Computed values

According to r²SCAN+D3(BJ), a neutral vacant magnesium site (VMg) (next to 8 Mg, 2 Sc and 2 Zr) in Mg3ScZr2 in C2/m, #12 (36-atom cell, μi = μi(pure element)) has a defect formation energy of 1.7 eV.

According to PET-OMAD-S (machine-learned potential), a neutral vacant aluminum site (VAl) in Ti9InAl2 in P4/mmm, #123 (24-atom cell, μi = μi(pure element)) has a defect formation energy of 3.2 eV.

At the HSE06 level, neutral interstitial francium (Fr_i) in FrMnSb in P4/nmm, #129 (24-atom cell, μi = μi(pure element)) (remark: doubtful: it includes the strain energy of another functional's geometry) shows a defect formation energy of 3.5 eV.

According to r²SCAN, a neutral vacant cobalt site (VCo) (next to 4 Co, 3 Ni and 4 Pd) in Co5Pd4Ni3 in Cm, #8 (36-atom cell, μi = μi(pure element)) (remark: doubtful: it includes the strain energy of another functional's geometry) has a defect formation energy of 1.0 eV.

According to vdW-DF-cx, a neutral vacant francium site (VFr) in FrNbOBr4 in C2, #5 (35-atom cell, μi = μi(pure element)) (remark: doubtful: it includes the strain energy of another functional's geometry) has a defect formation energy of 4.6 eV.

According to SevenNet-0 (machine-learned potential), a neutral Pd-on-Sb antisite in PdCu4Sb in F-43m (24-atom cell, from the pure elements) has a defect formation energy of -0.2 eV.

According to BEEF-vdW, neutral interstitial gallium (Ga_i) in Ca2ZnGa4Al3 in P-4m2, #115 (30-atom cell, μi = μi(pure element)) (remark: doubtful: it includes the strain energy of another functional's geometry) has a defect formation energy of 2.4 eV.

According to HSE06, neutral antisite arsenic on the iridium sublattice (AsIr) in LaIrAs2 in R-3m, #166 (32-atom cell, μi = μi(pure element)) (remark: doubtful: it includes the strain energy of another functional's geometry) has a defect formation energy of 3.3 eV.

At the r²SCAN level, a neutral vacant aluminum site (VAl) (site 2 of 6) in Al3PAsSb in P1, #1 (48-atom cell, μi = μi(pure element)) (remark: doubtful) shows a defect formation energy of 3.5 eV.

At the r²SCAN level, a neutral Co vacancy (site 1 of 2) in RuCo3Si8 in Fmmm (24-atom cell, from the pure elements) shows a defect formation energy of 2.0 eV.

At the r²SCAN+SOC level, a neutral vacant indium site (VIn) in Sr2In2Bi2As in C2/m, #12 (28-atom cell, μi = μi(pure element)) (remark: doubtful: it includes the strain energy of another functional's geometry) shows a defect formation energy of 0.9 eV.

At the r²SCAN+rVV10 level, a neutral vacant gallium site (VGa) (site 2 of 2) in ordered In0.5Ga0.5Se in P3m1, #156 (32-atom cell, μi = μi(pure element)) (remark: doubtful: it includes the strain energy of another functional's geometry) shows a defect formation energy of 2.5 eV.

At the PET-OMat-S (machine-learned potential) level, neutral antisite lead on the cadmium sublattice (PbCd) (next to 2 Se and 2 Te) in PbCd3Se3Te in Pmm2, #25 (32-atom cell, μi = μi(pure element)) shows a defect formation energy of 0.7 eV.

According to AM05, a neutral vacant palladium site (VPd) (site 2 of 4) in Mg2TiPd9 in P4/mmm, #123 (48-atom cell, μi = μi(pure element)) (remark: doubtful: it includes the strain energy of another functional's geometry) has a defect formation energy of 1.6 eV.

According to HSE06, a neutral vacant palladium site (VPd) in Ba8Pt3Pd2 in C2/m, #12 (26-atom cell, μi = μi(pure element)) (remark: doubtful: it includes the strain energy of another functional's geometry) has a defect formation energy of 0.9 eV.

At the PET-MAD-S 1.6 (machine-learned potential) level, a neutral vacant zirconium site (VZr) (site 2 of 3) in HfZr3Sb2As2 in P3m1, #156 (32-atom cell, μi = μi(pure element)) shows a defect formation energy of 2.4 eV.

At the HSE06 level, neutral antisite nickel on the platinum sublattice (NiPt) (8-fold site) in Pt2Ni3Sn4 in P3m1, #156 (36-atom cell, μi = μi(pure element)) (remark: doubtful: it includes the strain energy of another functional's geometry) shows a defect formation energy of 1.2 eV.

According to r²SCAN, neutral interstitial gallium (Ga_i) in Mg2Pt3Ga2 in R-3m, #166 (28-atom cell, μi = μi(pure element)) has a defect formation energy of 1.1 eV.

At the SevenNet-0 (machine-learned potential) level, neutral interstitial sulfur (S_i) in SrAc2S2H4 in I4/mmm, #139 (45-atom cell, μi = μi(pure element)) shows a defect formation energy of -1.2 eV.

At the HSE06 level, neutral interstitial copper (Cu_i) in CaCuAl in I4/mmm, #139 (30-atom cell, μi = μi(pure element)) (remark: doubtful: it includes the strain energy of another functional's geometry) shows a defect formation energy of 0.7 eV.

According to BEEF-vdW, neutral antisite palladium on the tin sublattice (PdSn) in Pd5SnGe in P4/mmm, #123 (28-atom cell, μi = μi(pure element)) (remark: doubtful: it includes the strain energy of another functional's geometry) has a defect formation energy of 1.6 eV.

At the r²SCAN+D3(BJ)-ATM level, a neutral vacant oxygen site (VO) (4-fold site) in BaMg2As2O8 in R-3, #148 (52-atom cell, μi = μi(pure element)) shows a defect formation energy of 2.4 eV.

According to r²SCAN, neutral interstitial fluorine (F_i) in Rb2CrF5 in P4/mmm, #123 (32-atom cell, μi = μi(pure element)) has a defect formation energy of -0.8 eV.

At the MACE-MPA-0 (machine-learned potential) level, a neutral vacant aluminum site (VAl) (site 1 of 3) in Ba2Ag3ZnAl4 in P-4m2, #115 (30-atom cell, μi = μi(pure element)) shows a defect formation energy of 0.8 eV.

According to MACE-MPA-0 (machine-learned potential), a neutral Sn-on-Ge antisite in SnGe2N4 in I-42d (28-atom cell, from the pure elements) has a defect formation energy of 0.8 eV.

According to r²SCAN, a neutral vacant nitrogen site (VN) (site 2 of 4) in Zr8N7 in C2/m, #12 (30-atom supercell, Zr-rich conditions) has a defect formation energy of -0.2 eV.

According to r²SCAN+rVV10, neutral antisite selenium on the gallium sublattice (SeGa) (site 3 of 4) in In4Ga4SeTe7 in Pm, #6 (32-atom cell, μi = μi(pure element)) (remark: doubtful: it includes the strain energy of another functional's geometry) has a defect formation energy of 1.8 eV.

At the HSE06+D3(BJ) level, a neutral vacant sulfur site (VS) in ordered InSe0.75S0.25 in Pm, #6 (32-atom cell, μi = μi(pure element)) (remark: doubtful: it includes the strain energy of another functional's geometry) shows a defect formation energy of 3.0 eV.

At the r²SCAN+D3(BJ) level, a neutral vacant tin site (VSn) (site 1 of 3) in ordered Sn0.6Ge0.4 in I-4m2, #119 (30-atom supercell, Sn-rich conditions) (remark: doubtful: it includes the strain energy of another functional's geometry) shows a defect formation energy of 2.2 eV.

At the GGA-PBEsol level, neutral antisite palladium on the calcium sublattice (PdCa) in CaPd2GeSi in P4/nmm, #129 (30-atom cell, μi = μi(pure element)) shows a defect formation energy of 2.5 eV.

At the LDA level, neutral antisite indium on the gallium sublattice (InGa) (site 2 of 3) in In3Ga3Se5Te in P3m1, #156 (48-atom cell, μi = μi(pure element)) (remark: doubtful: it includes the strain energy of another functional's geometry) shows a defect formation energy of 0.0 eV.

According to r²SCAN+rVV10, a neutral vacant boron site (VB) in Mg3BN3 in P4/mmm, #123 (56-atom cell, μi = μi(pure element)) has a defect formation energy of 5.3 eV.